Calculated properties

Calculations on the reaction Mo(N(CH3)2)4(g) + 3 (CH3)3CNH2(g) → Mo(s) + 3 CH3C(CH2)CH3(g) + HN(CH3)2(g) + 6 HCN(g) + 10 H2(g) with ωB97M-V with measured sublimation enthalpies (remark: this method missed its lab check) yield a reaction enthalpy at 298 K of 10.64 eV. Calculations on the reaction SiCH3* + H* → CH4* + Si* on Si-terminated tetragonal MoSi2(112) precovered with 14.5 O per nm² (1.24 nm² cell) with optB88-vdW//rev-vdW-DF2 (remark: the same calculation in rev-vdW-DF2 missed its lab check on clean surfaces' barriers; the layer has a lower arrangement that the search missed; the surface itself rearranges; the layer rearranges into a higher form than its reference, and a lower one may exist; may include a further rebuilding of the surface) yield a transition-state destabilization relative to the clean surface, both energies referenced to the gas (positive = less stable) of 0.93 eV. Calculations on a free-standing Hf0.5Zr0.5O2 slab (parent phase: monoclinic P21/c, orientation: (100), cation layers: 6) (Hf and Zr in alternate planes, with 1 H2O taken up on each face per 27 Å² cell) with one-shot HSE06 on r2SCAN+rVV10 orbitals and geometries (remark: not checked against measurements; sensitive to the arrangement of H) yield a ΔIP vs. bare film (bulk VBM reference, mean of both surfaces) of -0.92 eV. Calculations on an O atom (bonded to 1 In and 3 Ga; 2.59 Å from the defect) at interstitial H (charge -1; as H on metal; nearest metals Ga at 1.7 Å, In at 2.0 Å, Ga at 3.1 Å, Ga at 3.2 Å and Ga at 3.2 Å) in amorphous In-Ga oxide (In:Ga = 1:5) with r2SCAN (remark: not checked against measurements; a learned potential made the glass; usually not the lowest form at this charge; includes a lasting rearrangement of the glass; without the cell's charged background, about 0.2 eV higher per unit of positive charge; with the core hole its sign may differ) yield an initial-state chemical shift of the O 1s binding energy from its mean in the defect-free film of -0.43 eV and an O 1s BE shift (initial state only, same atom, defective minus pristine) of -0.07 eV. Calculations on the reaction Mo(cht)(CO)3 → Mo(cht)(CO)2* + CO (Mo(cht)(CO)3 = tricarbonyl(cycloheptatriene)molybdenum) at a full inhibitor layer of ethanol (bound by EtOH + OH* → C2H5O* + H2O; 5.4 per nm²), less one molecule per cell, on amorphous Al2O3 with 7.2 OH/nm² (1.11 nm² cell, gas at 10 Pa) with transition-state theory on r2SCAN+rVV10 (remark: not checked against measurements; a spectator ligand has slipped on or left its metal; from a constrained structure, not a true saddle; one patch of a glass that a learned potential made; the separated products may be too high; the slab has a lower form; with estimated vibrations) yield a log10 of the net rate per site in s⁻¹ at 150 °C, ignoring competing reactions of -31.0, a log10 of the net rate per site in s⁻¹ at 250 °C, ignoring competing reactions of -25.5 and a log10 of the net rate per site in s⁻¹ at 350 °C, ignoring competing reactions of -21.7. With r2SCAN, we obtain for a Zn atom (bonded to 4 O; 3.24 Å from the defect) at an O vacancy (charge +2; the missing O was bonded to 1 In and 3 Zn; nearest metals Zn at 1.9 Å, In at 2.1 Å, Zn at 2.2 Å, Zn at 3.1 Å and Zn at 3.2 Å) in amorphous indium zinc oxide with an atomic In:Zn ratio of 1:1 (remark: such values missed their lab check; a learned potential made the glass) a ⁶⁷Zn quadrupole coupling constant (C_Q) of 24.4 MHz and an asymmetry parameter of the nuclear quadrupole interaction of 0.53. Calculations on Cl_Cu at the (111) CTB in Cu in Fm-3m with RPBE on r2SCAN geometries (remark: not checked against measurements) yield a ΔE_seg (site adjacent to the fault plane, nearest position, negative = segregation favored) of -0.048 eV and a minimum segregation energy among sites near the fault, negative if attractive of -0.053 eV. Calculations on C on the O site next to F on the O site (C(O)–F(O)) in monoclinic HfO2 (charge 0, spin 1/2, on the O site with 4 Hf at a mean 2.20 Å and the O site with 3 Hf at a mean 2.08 Å, about C1 symmetry, nucleus: C with 4 Hf at 2.18 to 2.24 Å, part of the defect and with the most spin) with r2SCAN on HSE06 geometries (remark: this charge is never the stable one) yield a Voronoi spin population of the atom of 0.671 electrons. Calculations on ZrO2:Ca (Pca2₁, 3.12% cation-site substitution, 1.56% of O sites vacant for charge balance) ((001) film at -1% biaxial strain, one quasi-random Zr31CaO63 cell, single domain, axis 1 the long one and 3 along the polarization as counted from fluorite) with r2SCAN (remark: not checked against measurements) yield an elastic constant C11 of 382 GPa, an elastic constant C22 of 379 GPa, an elastic constant C33 of 388 GPa, an elastic constant C23 of 134 GPa, an elastic constant C13 of 120 GPa and an elastic constant C12 of 162 GPa. With RPBE-D3//r2SCAN+rVV10, we obtain for Ta(NtBu)(NEt2)3 adsorbed on β-Si3N4(0001) with 6.0 NH2 and 6.0 NH per nm² (coverage 0.67 per nm², intact) (remark: not checked against measurements) an energy of adsorption, negative when adsorption is favorable of -1.01 eV. With scalar-relativistic CCSD(T), we obtain for the manganese–rhenium neutral-atom pair in isolation (lowest electronic state found, relative to the separate atoms) (remark: not checked against measurements) an interaction energy at a separation of 0.3 Å of 10311.2 eV and an interaction energy at a separation of 0.35 Å of 6849.7 eV. With HISS, we obtain for amorphous In-Ga-Zn-O (In:Ga:Zn = 2:3:1) (remark: a learned potential made the glass; larger cells give narrower gaps) a calculated Eg (incl. band tails) of 3.62 eV. With r2SCAN, we obtain for an O atom (bonded to 1 In, 1 Ga and 2 Zn; to 1 In, 1 Ga and 1 Zn without the defect; 2.83 Å from the defect) at an O vacancy holding one H (charge -1; as H on metal; the missing O was bonded to 3 In and 1 Ga; nearest metals Ga at 2.3 Å, In at 2.3 Å, In at 2.4 Å, In at 2.5 Å and Zn at 3.1 Å) in amorphous In-Ga-Zn-O (In:Ga:Zn = 1:2:1) (remark: such values missed their lab check; a learned potential made the glass; it may ionize in a larger cell; metals trap two of the electrons, and in HSE06 such forms are almost never as stable as charge +1; includes a lasting rearrangement of the glass) a ¹⁷O C_Q of 2.83 MHz and an asymmetry parameter of the nuclear quadrupole interaction of 0.87. With ωB97M-V/SMD//B3LYP-D4 with 12 explicit outer waters and a learned potential's vibrations, we obtain for the aqueous conversion of [In(CHN4)(H2O)5]²⁺ (octahedral, singlet, ligand bound by 1 ring N) to [In(CHN4)(H2O)6]²⁺ (pentagonal bipyramidal, singlet, ligand bound by 1 ring N) (balanced by liquid water; ligand, in any protonation state: tetrazolate) (remark: not checked against measurements; unsure by about 10 kJ/mol) a ΔG° at 25 °C of 28.0 kJ/mol. With ωB97M-V//ωB97X-D3(BJ), we obtain for the gas-phase dissociative ionization e⁻ + InCl3(NHMe2) → InCl3⁺ + HNMe2 + 2 e⁻ (remark: not checked against measurements) a 0 K thermochemical threshold energy of 12.53 eV. Calculations on a free-standing (100) film of 8 cation layers cut from tetragonal (P42/nmc) ZrO2 (indexed on a 3.6 × 3.6 × 5.2 Å cell, with 3 × (O added as a peroxide) on each face per 37 Å² cell) with r2SCAN on r2SCAN+rVV10 geometries (remark: not checked against measurements; it may have no barrier to the lower form; only metastable) yield a surface formation energy (mean of both faces, relative to the crystal and free O2 at 0 K) of 2.23 J/m^2, an energy with respect to the bulk monoclinic (P21/c) phase and isolated O2 at 0 K of 730.2 meV per cation and a magnitude of the vacuum potential step across the slab of 0.00 eV.